[r2SCAN] SnAg₂Se₃ in Cc, temperature: 300, doping: 19: n-type complexity factor Nv*K* at 300 K and n = 10¹⁹ cm⁻³ = 0.9, n-type power factor anisotropy at 300 K (best-axis peak over worst-axis value at the same doping) = 1.4, complexity factor at 300 K under 10¹⁹ cm⁻³ hole doping = 3.1, p-type power factor anisotropy at 300 K (best-axis peak over worst-axis value at the same doping) = 2.1